DFT results

At the r2SCAN meta-GGA level, a (0001) slab of rhombohedral tin antimonide (SnSb₃) [R3̄m] (film 11.0 angstroms in thickness) shows a calculated band-gap energy of 0.0 eV.
At the rev-vdW-DF2 level, a Br atom occupying a Te lattice site (site 8 of 8) in triclinic titanium hafnium niobium telluride (TiHf₂NbTe₈) [P1] (on 1 of 16 sublattice sites) shows a DOS within ~0.4 eV of EF of 0.530 states/eV per atom.
According to WC, Al3GaP2As2 [I4/mmm] has a DOS within ~0.4 eV of EF of 0.404 states/eV per atom.
According to HSE06 hybrid DFT, monoclinic Al₂GaP₂Sb [Cm] has a cell volume per atom of 23 Å3/atom.